Relaxed structures from a DFT study of Ni on Si's site at the Si core of the Frank partial of vacancy type in SiC (P63mc)

They can include metastable forms and reference structures, such as a clean host or a free molecule. Learned potentials proposed many of the starting structures, and made any amorphous part.

The defect in the perfect supercell (C384NiSi383, charge -3, net moment 1 μB), relaxed in r2SCAN:
768
Lattice="15.992 -20.1532 0 15.992 20.1532 0 0 0 12.3107" pbc="T T T"
Si 17.766 -17.637 0.005
C 17.769 -15.732 0
Si 15.991 -15.118 0
C 10.661 -13.227 0
C 15.992 -13.223 0
C 21.324 -13.224 -0.001
Si 14.216 -12.597 0
Si 19.546 -12.596 0
Si 10.661 -10.077 -0.001
Si 15.993 -10.078 -0.001
Si 21.324 -10.077 -0.001
C 10.662 -8.189 -0.001
C 15.992 -8.188 0
C 21.323 -8.188 0
Si 7.104 -7.556 0
Si 12.437 -7.558 0
Si 17.769 -7.558 0
Si 23.102 -7.557 0.001
C 7.111 -5.665 -0.001
C 12.439 -5.663 0.001
C 17.768 -5.663 0.002
C 23.098 -5.663 0.002
Si 5.323 -5.034 0.007
Si 10.659 -5.04 0.001
Si 15.991 -5.04 0.001
Si 21.324 -5.039 0.002
Si 26.661 -5.037 0.002
C 10.664 -3.151 -0.001
C 15.992 -3.151 0
C 21.322 -3.151 0.001
C 26.651 -3.151 0.002
Si 3.535 -2.529 0.027
Si 8.881 -2.522 -0.001
Si 14.215 -2.521 0
Si 19.547 -2.52 0
Si 24.882 -2.521 0.001
C 3.556 -0.623 0
C 24.877 -0.625 -0.001
Si 0.019 0.001 0.022
Si 5.318 -0.007 0
Si 21.326 -0.002 -0.001
Si 26.662 -0.006 0.001
C 5.334 1.891 -0.001
C 10.662 1.886 -0.001
C 15.993 1.886 0
C 21.323 1.886 0
C 26.654 1.887 0
Si 7.104 2.516 -0.001
Si 12.437 2.517 0
Si 17.769 2.518 0
Si 23.102 2.517 0.001
Si 28.438 2.514 0.001
C 7.109 4.414 0.001
C 12.438 4.411 0.002
C 17.768 4.411 0.002
C 23.099 4.412 0.002
C 28.43 4.415 0.001
Si 5.331 5.038 0.001
Si 10.66 5.036 0.001
Si 15.992 5.037 0.002
Si 21.323 5.037 0.002
Si 26.656 5.035 0.001
C 10.661 6.924 0.001
C 15.992 6.922 0.001
C 21.323 6.923 0
Si 8.884 7.556 0
Si 14.216 7.557 0.001
Si 19.546 7.558 0
Si 24.877 7.556 0
C 14.216 9.447 -0.001
C 19.547 9.448 -0.001
C 8.885 9.451 -0.001
Si 10.664 10.077 -0.001
Si 15.994 10.08 0
C 10.662 11.963 0.001
C 15.992 11.958 0
Si 12.444 12.599 0.001
Si 17.768 12.607 0.003
C 12.438 14.488 0.002
C 17.769 14.484 0.001
Si 15.994 15.147 0.007
Si 14.249 17.621 0.001
Si 15.111 -17.637 1.538
C 15.102 -15.732 1.54
Si 13.329 -15.117 1.54
Si 18.658 -15.118 1.54
C 13.326 -13.224 1.539
C 18.659 -13.223 1.539
Si 11.55 -12.597 1.539
Si 16.881 -12.597 1.539
C 11.55 -10.701 1.537
C 16.882 -10.699 1.537
C 22.212 -10.7 1.538
Si 7.995 -10.077 1.538
Si 13.327 -10.078 1.538
Si 18.659 -10.078 1.538
C 7.996 -8.191 1.538
C 13.327 -8.188 1.538
C 18.658 -8.188 1.539
C 23.989 -8.189 1.539
Si 9.77 -7.557 1.539
Si 15.103 -7.558 1.539
Si 20.435 -7.558 1.539
Si 25.769 -7.556 1.54
C 9.774 -5.664 1.54
C 15.103 -5.663 1.54
C 20.433 -5.663 1.541
C 25.764 -5.664 1.541
Si 7.992 -5.039 1.539
Si 13.325 -5.04 1.54
Si 18.658 -5.04 1.541
Si 23.992 -5.039 1.541
C 2.766 -3.194 1.535
C 8.001 -3.151 1.538
C 13.328 -3.151 1.539
C 18.657 -3.151 1.539
C 23.987 -3.151 1.54
C 29.319 -3.151 1.541
Si 6.21 -2.525 1.537
Si 11.549 -2.521 1.538
Si 16.881 -2.52 1.539
Si 22.214 -2.521 1.539
Si 27.558 -2.523 1.54
C 6.221 -0.625 1.537
C 11.551 -0.626 1.537
C 16.882 -0.626 1.537
C 22.212 -0.626 1.538
C 27.544 -0.625 1.538
C 0.892 -0.471 1.533
Si 2.637 0.001 1.534
Si 7.989 -0.005 1.537
Si 13.326 -0.002 1.538
Si 18.659 -0.002 1.538
Si 23.993 -0.003 1.538
Si 29.337 -0.013 1.538
C 2.685 1.915 1.538
C 7.997 1.887 1.538
C 13.327 1.886 1.538
C 18.658 1.886 1.539
C 23.989 1.887 1.539
C 29.32 1.888 1.539
Si 4.442 2.526 1.539
Si 9.77 2.516 1.539
Si 15.103 2.518 1.539
Si 20.436 2.517 1.539
Si 25.77 2.515 1.539
C 4.45 4.425 1.54
C 9.773 4.412 1.54
C 15.103 4.411 1.541
C 20.434 4.411 1.541
C 25.765 4.413 1.54
Si 7.995 5.036 1.54
Si 13.326 5.037 1.54
Si 18.657 5.037 1.54
Si 23.99 5.036 1.54
C 7.996 6.926 1.539
C 13.327 6.923 1.54
C 18.658 6.922 1.54
C 23.988 6.924 1.539
Si 6.219 7.557 1.539
Si 11.55 7.557 1.539
Si 16.881 7.558 1.539
Si 22.212 7.557 1.539
C 11.55 9.449 1.538
C 16.881 9.447 1.538
C 22.212 9.448 1.538
Si 7.998 10.076 1.538
Si 13.329 10.078 1.539
Si 18.657 10.08 1.538
C 13.327 11.959 1.54
C 18.659 11.959 1.539
Si 15.107 12.606 1.54
Si 20.436 12.597 1.539
C 15.102 14.482 1.541
C 20.444 14.468 1.54
Si 13.341 15.121 1.541
Si 18.649 15.148 1.54
Ni 16.876 17.666 1.548
Si 3.538 -2.531 3.049
Si 0.017 -0.001 3.05
C 15.983 -18.24 3.092
Si 17.766 -17.637 3.072
C 17.769 -15.732 3.079
Si 15.991 -15.118 3.08
C 10.661 -13.227 3.078
C 15.992 -13.223 3.078
C 21.324 -13.224 3.079
Si 14.216 -12.596 3.078
Si 19.546 -12.597 3.078
C 8.885 -10.702 3.077
C 14.216 -10.699 3.076
C 19.547 -10.7 3.076
Si 10.661 -10.077 3.076
Si 15.993 -10.078 3.076
Si 21.324 -10.078 3.077
C 10.662 -8.189 3.077
C 15.992 -8.188 3.078
C 21.323 -8.188 3.078
Si 7.104 -7.556 3.078
Si 12.437 -7.558 3.078
Si 17.769 -7.558 3.078
Si 23.102 -7.558 3.078
C 7.111 -5.665 3.08
C 12.439 -5.663 3.079
C 17.768 -5.663 3.08
C 23.098 -5.663 3.079
Si 5.323 -5.036 3.071
Si 10.659 -5.039 3.078
Si 15.992 -5.04 3.079
Si 21.324 -5.039 3.079
Si 26.661 -5.037 3.079
C 5.347 -3.15 3.087
C 10.664 -3.151 3.078
C 15.992 -3.151 3.078
C 21.322 -3.151 3.078
C 26.651 -3.151 3.079
Si 8.881 -2.522 3.077
Si 14.215 -2.52 3.077
Si 19.547 -2.52 3.078
Si 24.882 -2.521 3.078
C 3.554 -0.624 3.072
C 8.886 -0.626 3.076
C 14.217 -0.626 3.076
C 19.547 -0.626 3.076
C 24.877 -0.625 3.077
C 30.21 -0.626 3.078
Si 5.317 -0.008 3.074
Si 10.659 -0.003 3.076
Si 15.992 -0.002 3.076
Si 21.326 -0.002 3.077
Si 26.662 -0.005 3.076
C 5.334 1.89 3.077
C 10.662 1.886 3.077
C 15.993 1.886 3.077
C 21.323 1.886 3.078
C 26.654 1.887 3.078
Si 7.104 2.515 3.078
Si 12.437 2.517 3.078
Si 17.769 2.518 3.078
Si 23.103 2.517 3.078
Si 28.438 2.514 3.077
C 7.109 4.414 3.079
C 12.438 4.411 3.079
C 17.768 4.411 3.079
C 23.099 4.412 3.079
C 28.43 4.415 3.08
Si 5.33 5.038 3.079
Si 10.66 5.036 3.079
Si 15.992 5.037 3.079
Si 21.323 5.037 3.079
Si 26.656 5.035 3.079
C 10.661 6.924 3.078
C 15.992 6.922 3.078
C 21.323 6.923 3.078
Si 8.884 7.556 3.078
Si 14.216 7.557 3.078
Si 19.546 7.558 3.078
Si 24.877 7.556 3.078
C 14.216 9.447 3.077
C 19.547 9.448 3.077
C 8.885 9.451 3.077
Si 10.664 10.077 3.077
Si 15.994 10.08 3.077
Si 21.322 10.076 3.078
C 10.661 11.962 3.078
C 15.992 11.958 3.079
C 21.325 11.957 3.08
Si 12.443 12.598 3.078
Si 17.767 12.607 3.076
C 12.438 14.487 3.08
C 17.768 14.484 3.079
Si 15.992 15.144 3.077
Si 14.247 17.62 3.082
C 15.935 16.951 3.171
Si 15.105 -17.629 4.617
C 15.099 -15.728 4.623
Si 13.327 -15.116 4.619
Si 18.655 -15.118 4.616
C 13.325 -13.223 4.617
C 18.658 -13.224 4.617
Si 11.55 -12.596 4.616
Si 16.881 -12.597 4.616
C 11.55 -10.7 4.615
C 16.882 -10.699 4.615
C 22.213 -10.7 4.616
Si 7.995 -10.077 4.616
Si 13.327 -10.078 4.615
Si 18.659 -10.078 4.615
C 7.997 -8.19 4.617
C 13.327 -8.188 4.616
C 18.658 -8.188 4.617
C 23.988 -8.189 4.617
Si 9.771 -7.557 4.616
Si 15.103 -7.558 4.617
Si 20.435 -7.558 4.617
Si 25.768 -7.557 4.617
C 9.774 -5.664 4.618
C 15.103 -5.663 4.618
C 20.433 -5.663 4.618
C 25.763 -5.664 4.618
Si 7.993 -5.038 4.616
Si 13.326 -5.04 4.618
Si 18.657 -5.04 4.618
Si 23.991 -5.039 4.618
C 8.004 -3.151 4.62
C 13.328 -3.151 4.617
C 18.657 -3.151 4.617
C 23.986 -3.151 4.617
C 29.298 -3.151 4.626
C 2.664 -3.15 4.615
Si 6.218 -2.523 4.614
Si 11.549 -2.521 4.616
Si 16.881 -2.521 4.616
Si 22.213 -2.521 4.617
Si 27.544 -2.523 4.621
C 0.886 -0.625 4.612
C 6.221 -0.624 4.615
C 11.552 -0.626 4.615
C 16.882 -0.626 4.615
C 22.212 -0.626 4.615
C 27.541 -0.625 4.617
Si 2.657 -0.013 4.603
Si 7.991 -0.004 4.615
Si 13.326 -0.002 4.615
Si 18.659 -0.002 4.615
Si 23.993 -0.003 4.616
Si 29.331 -0.009 4.608
C 2.665 1.889 4.615
C 7.998 1.887 4.616
C 13.327 1.886 4.616
C 18.658 1.886 4.617
C 23.988 1.887 4.617
C 29.318 1.89 4.619
Si 4.437 2.514 4.613
Si 9.77 2.517 4.616
Si 15.103 2.518 4.617
Si 20.436 2.517 4.617
Si 25.769 2.515 4.616
C 4.442 4.415 4.617
C 9.773 4.412 4.618
C 15.103 4.411 4.618
C 20.434 4.411 4.618
C 25.764 4.413 4.618
Si 7.995 5.035 4.617
Si 13.326 5.036 4.618
Si 18.657 5.037 4.618
Si 23.989 5.036 4.618
C 7.997 6.926 4.617
C 13.327 6.923 4.617
C 18.658 6.923 4.617
C 23.988 6.924 4.617
Si 6.219 7.557 4.617
Si 11.55 7.556 4.617
Si 16.881 7.557 4.617
Si 22.212 7.556 4.617
C 11.549 9.447 4.616
C 16.881 9.447 4.616
C 22.213 9.448 4.617
Si 7.998 10.076 4.616
Si 13.328 10.075 4.616
Si 18.657 10.079 4.616
C 13.323 11.955 4.618
C 18.657 11.96 4.617
Si 15.103 12.595 4.621
Si 20.431 12.6 4.614
C 15.097 14.464 4.627
C 20.434 14.489 4.616
Si 13.335 15.116 4.619
Si 18.648 15.122 4.607
Si 16.859 17.62 4.591
Si 3.543 -2.523 6.146
Si 0.006 -0.009 6.145
C 15.99 -18.263 6.156
Si 17.767 -17.64 6.152
C 17.767 -15.738 6.156
Si 15.99 -15.116 6.157
C 10.661 -13.227 6.156
C 15.993 -13.223 6.157
C 21.323 -13.227 6.156
Si 14.216 -12.597 6.155
Si 19.546 -12.597 6.155
C 8.885 -10.702 6.154
C 14.216 -10.7 6.154
C 19.547 -10.7 6.154
Si 10.661 -10.077 6.154
Si 15.993 -10.077 6.154
Si 21.324 -10.078 6.155
C 10.662 -8.189 6.155
C 15.992 -8.188 6.155
C 21.323 -8.188 6.156
Si 7.104 -7.556 6.155
Si 12.437 -7.558 6.155
Si 17.769 -7.558 6.156
Si 23.101 -7.558 6.156
C 7.108 -5.663 6.156
C 12.439 -5.663 6.157
C 17.768 -5.663 6.157
C 23.098 -5.664 6.157
Si 5.324 -5.036 6.153
Si 10.66 -5.039 6.156
Si 15.992 -5.039 6.157
Si 21.324 -5.039 6.157
Si 26.656 -5.038 6.158
C 10.665 -3.151 6.156
C 15.993 -3.151 6.155
C 21.321 -3.151 6.156
C 26.643 -3.151 6.16
C 5.332 -3.15 6.155
Si 8.884 -2.521 6.155
Si 14.216 -2.52 6.155
Si 19.547 -2.52 6.155
Si 24.877 -2.521 6.158
C 3.554 -0.624 6.152
C 8.887 -0.625 6.154
C 14.217 -0.626 6.154
C 19.546 -0.626 6.154
C 24.876 -0.625 6.155
C 30.207 -0.626 6.155
Si 5.325 -0.006 6.152
Si 10.659 -0.003 6.154
Si 15.993 -0.002 6.154
Si 21.325 -0.002 6.154
Si 26.659 -0.005 6.154
C 5.33 1.888 6.154
C 10.662 1.887 6.155
C 15.993 1.886 6.155
C 21.323 1.886 6.155
C 26.652 1.887 6.156
Si 7.103 2.515 6.154
Si 12.437 2.517 6.155
Si 17.77 2.518 6.156
Si 23.102 2.517 6.156
Si 28.434 2.515 6.155
C 7.107 4.413 6.156
C 12.438 4.411 6.157
C 17.768 4.411 6.157
C 23.099 4.412 6.157
C 28.428 4.414 6.158
Si 5.328 5.034 6.155
Si 10.66 5.036 6.157
Si 15.992 5.037 6.157
Si 21.323 5.037 6.157
Si 26.654 5.035 6.157
C 10.661 6.924 6.156
C 15.992 6.922 6.156
C 21.323 6.923 6.156
Si 8.885 7.556 6.156
Si 14.216 7.556 6.156
Si 19.546 7.558 6.156
Si 24.877 7.557 6.155
C 14.216 9.447 6.155
C 19.547 9.449 6.155
C 8.885 9.45 6.155
Si 10.663 10.076 6.155
Si 15.995 10.076 6.156
Si 21.322 10.078 6.154
C 10.66 11.962 6.156
C 15.993 11.954 6.159
C 21.323 11.963 6.155
Si 12.441 12.597 6.156
Si 17.768 12.6 6.154
C 12.433 14.486 6.159
C 17.768 14.488 6.156
Si 15.986 15.117 6.151
C 15.994 17.002 6.169
Si 14.219 17.626 6.152
Si 15.107 -17.639 7.694
C 15.102 -15.737 7.695
Si 13.327 -15.118 7.695
Si 18.655 -15.119 7.695
C 13.327 -13.226 7.695
C 18.658 -13.226 7.694
Si 11.551 -12.597 7.694
Si 16.882 -12.595 7.694
C 11.551 -10.701 7.693
C 16.882 -10.698 7.693
C 22.212 -10.701 7.693
Si 7.995 -10.076 7.693
Si 13.327 -10.078 7.693
Si 18.659 -10.077 7.693
C 7.996 -8.189 7.694
C 13.327 -8.188 7.694
C 18.658 -8.188 7.694
C 23.987 -8.19 7.695
Si 9.771 -7.557 7.694
Si 15.103 -7.558 7.694
Si 20.435 -7.558 7.695
Si 25.767 -7.557 7.695
C 9.773 -5.663 7.695
C 15.104 -5.663 7.696
C 20.433 -5.663 7.696
C 25.76 -5.665 7.696
Si 7.992 -5.038 7.695
Si 13.326 -5.039 7.695
Si 18.658 -5.04 7.696
Si 23.989 -5.039 7.696
C 7.998 -3.15 7.693
C 13.329 -3.151 7.694
C 18.657 -3.151 7.695
C 23.982 -3.151 7.696
C 29.315 -3.152 7.696
C 2.667 -3.149 7.694
Si 6.213 -2.521 7.694
Si 11.551 -2.521 7.693
Si 16.881 -2.52 7.694
Si 22.211 -2.521 7.695
Si 27.545 -2.524 7.695
C 0.888 -0.624 7.692
C 6.22 -0.625 7.692
C 11.553 -0.626 7.692
C 16.882 -0.626 7.692
C 22.21 -0.626 7.693
C 27.542 -0.626 7.694
Si 2.663 -0.008 7.693
Si 7.992 -0.004 7.693
Si 13.327 -0.002 7.693
Si 18.659 -0.002 7.693
Si 23.991 -0.003 7.694
Si 29.327 -0.007 7.694
C 2.665 1.889 7.694
C 7.996 1.887 7.694
C 13.328 1.886 7.694
C 18.658 1.886 7.694
C 23.987 1.887 7.695
C 29.318 1.888 7.694
Si 4.438 2.514 7.694
Si 9.77 2.517 7.694
Si 15.103 2.517 7.694
Si 20.436 2.517 7.695
Si 25.768 2.516 7.695
C 4.442 4.414 7.695
C 9.772 4.412 7.695
C 15.103 4.411 7.696
C 20.434 4.411 7.696
C 25.763 4.413 7.696
Si 7.994 5.035 7.695
Si 13.326 5.036 7.695
Si 18.658 5.037 7.696
Si 23.989 5.036 7.696
C 7.996 6.925 7.695
C 13.327 6.923 7.695
C 18.658 6.922 7.695
C 23.988 6.925 7.695
Si 6.219 7.556 7.694
Si 11.55 7.556 7.695
Si 16.881 7.556 7.695
Si 22.211 7.557 7.694
C 11.55 9.449 7.693
C 16.883 9.445 7.694
C 22.212 9.45 7.693
Si 7.997 10.075 7.693
Si 13.329 10.077 7.694
Si 18.657 10.079 7.694
C 13.327 11.96 7.695
C 18.657 11.962 7.695
Si 15.107 12.598 7.695
Si 20.431 12.599 7.694
C 15.102 14.485 7.697
C 20.434 14.49 7.695
Si 13.329 15.114 7.696
Si 18.65 15.119 7.695
Si 16.874 17.628 7.696
C 15.99 -18.262 9.232
Si 17.767 -17.64 9.236
C 17.768 -15.737 9.234
Si 15.991 -15.116 9.233
C 10.661 -13.227 9.233
C 15.993 -13.223 9.232
C 21.323 -13.227 9.233
Si 14.216 -12.596 9.233
Si 19.546 -12.597 9.233
C 8.885 -10.702 9.232
C 14.216 -10.7 9.232
C 19.547 -10.7 9.232
Si 10.661 -10.077 9.232
Si 15.993 -10.078 9.232
Si 21.324 -10.078 9.232
C 10.662 -8.189 9.232
C 15.992 -8.188 9.233
C 21.323 -8.188 9.233
Si 7.104 -7.556 9.233
Si 12.437 -7.558 9.233
Si 17.769 -7.558 9.233
Si 23.101 -7.558 9.234
C 7.108 -5.663 9.233
C 12.439 -5.663 9.234
C 17.768 -5.663 9.235
C 23.097 -5.664 9.236
Si 5.324 -5.036 9.237
Si 10.66 -5.039 9.233
Si 15.992 -5.04 9.235
Si 21.323 -5.039 9.235
Si 26.656 -5.038 9.234
C 10.665 -3.151 9.231
C 15.993 -3.151 9.233
C 21.321 -3.151 9.234
C 26.645 -3.151 9.232
C 5.333 -3.15 9.232
Si 3.544 -2.523 9.242
Si 8.884 -2.521 9.231
Si 14.215 -2.52 9.233
Si 19.547 -2.52 9.234
Si 24.877 -2.521 9.233
C 3.554 -0.624 9.232
C 8.887 -0.625 9.231
C 14.217 -0.626 9.231
C 19.546 -0.626 9.232
C 24.876 -0.625 9.232
C 30.208 -0.625 9.232
Si 0.006 -0.009 9.24
Si 5.325 -0.006 9.234
Si 10.66 -0.003 9.231
Si 15.993 -0.002 9.232
Si 21.325 -0.002 9.232
Si 26.66 -0.005 9.234
C 5.33 1.888 9.233
C 10.662 1.887 9.232
C 15.993 1.886 9.233
C 21.323 1.886 9.233
C 26.652 1.887 9.232
Si 7.103 2.515 9.233
Si 12.437 2.517 9.233
Si 17.77 2.518 9.233
Si 23.102 2.517 9.234
Si 28.434 2.515 9.234
C 7.107 4.413 9.234
C 12.438 4.411 9.235
C 17.769 4.411 9.235
C 23.099 4.412 9.235
C 28.428 4.414 9.234
Si 5.328 5.035 9.235
Si 10.66 5.036 9.234
Si 15.992 5.037 9.235
Si 21.323 5.037 9.235
Si 26.654 5.035 9.234
C 10.662 6.924 9.233
C 15.992 6.922 9.234
C 21.323 6.923 9.233
Si 8.885 7.556 9.233
Si 14.215 7.557 9.233
Si 19.546 7.558 9.233
Si 24.877 7.557 9.233
C 14.216 9.447 9.232
C 19.547 9.449 9.232
C 8.885 9.45 9.232
Si 10.663 10.076 9.233
Si 15.995 10.076 9.232
Si 21.322 10.078 9.232
C 10.661 11.962 9.233
C 15.994 11.955 9.232
C 21.323 11.963 9.233
Si 12.441 12.597 9.235
Si 17.768 12.601 9.235
C 12.434 14.487 9.235
C 17.768 14.489 9.235
Si 15.987 15.119 9.241
C 15.995 17.004 9.224
Si 14.221 17.627 9.239
Si 15.104 -17.628 10.771
C 15.099 -15.728 10.767
Si 13.327 -15.115 10.772
Si 18.655 -15.118 10.774
C 13.325 -13.223 10.772
C 18.658 -13.224 10.771
Si 11.55 -12.596 10.772
Si 16.881 -12.596 10.772
C 11.55 -10.7 10.77
C 16.882 -10.699 10.77
C 22.213 -10.7 10.77
Si 7.995 -10.077 10.771
Si 13.327 -10.078 10.771
Si 18.659 -10.078 10.771
C 7.997 -8.19 10.771
C 13.327 -8.188 10.771
C 18.658 -8.188 10.772
C 23.988 -8.189 10.772
Si 9.771 -7.557 10.771
Si 15.103 -7.558 10.772
Si 20.435 -7.558 10.773
Si 25.768 -7.557 10.773
C 9.775 -5.664 10.772
C 15.103 -5.663 10.773
C 20.433 -5.663 10.774
C 25.763 -5.664 10.774
Si 7.993 -5.038 10.773
Si 13.326 -5.04 10.773
Si 18.657 -5.04 10.774
Si 23.991 -5.039 10.774
C 8.005 -3.15 10.767
C 13.328 -3.151 10.771
C 18.657 -3.151 10.773
C 23.986 -3.151 10.773
C 29.302 -3.15 10.767
C 2.666 -3.15 10.773
Si 6.219 -2.522 10.773
Si 11.549 -2.521 10.771
Si 16.881 -2.52 10.772
Si 22.213 -2.521 10.773
Si 27.546 -2.523 10.77
C 0.887 -0.624 10.771
C 6.222 -0.624 10.77
C 11.552 -0.626 10.77
C 16.882 -0.626 10.77
C 22.212 -0.626 10.771
C 27.542 -0.625 10.771
Si 2.658 -0.012 10.782
Si 7.992 -0.004 10.77
Si 13.326 -0.002 10.77
Si 18.659 -0.002 10.771
Si 23.992 -0.003 10.772
Si 29.331 -0.009 10.779
C 2.665 1.89 10.772
C 7.998 1.888 10.771
C 13.327 1.886 10.771
C 18.658 1.886 10.772
C 23.988 1.887 10.772
C 29.317 1.89 10.77
Si 4.437 2.514 10.774
Si 9.771 2.517 10.771
Si 15.103 2.518 10.772
Si 20.436 2.517 10.773
Si 25.769 2.516 10.773
C 4.442 4.415 10.773
C 9.773 4.412 10.773
C 15.103 4.411 10.774
C 20.434 4.411 10.774
C 25.764 4.413 10.773
Si 7.995 5.036 10.773
Si 13.326 5.037 10.773
Si 18.657 5.037 10.774
Si 23.989 5.036 10.773
C 7.997 6.926 10.772
C 13.327 6.923 10.773
C 18.658 6.923 10.772
C 23.988 6.924 10.772
Si 6.219 7.557 10.771
Si 11.55 7.556 10.772
Si 16.881 7.558 10.773
Si 22.212 7.557 10.772
C 11.549 9.448 10.771
C 16.881 9.447 10.771
C 22.213 9.448 10.77
Si 7.998 10.076 10.771
Si 13.328 10.076 10.772
Si 18.657 10.079 10.772
C 13.324 11.956 10.772
C 18.657 11.96 10.772
Si 15.104 12.597 10.77
Si 20.431 12.6 10.774
C 15.098 14.467 10.767
C 20.434 14.489 10.774
Si 13.336 15.117 10.774
Si 18.648 15.123 10.783
Si 16.864 17.623 10.804
C 15.946 16.958 12.23
C 15.983 -18.239 12.294
C 8.885 -10.702 12.309
C 14.216 -10.699 12.309
C 19.547 -10.7 12.309
C 5.348 -3.149 12.299
C 8.886 -0.626 12.309
C 14.217 -0.626 12.309
C 19.547 -0.626 12.309
C 30.212 -0.625 12.309
Si 10.658 -0.003 12.309
Si 15.993 -0.002 12.309
Si 21.322 10.076 12.309
C 21.325 11.957 12.308
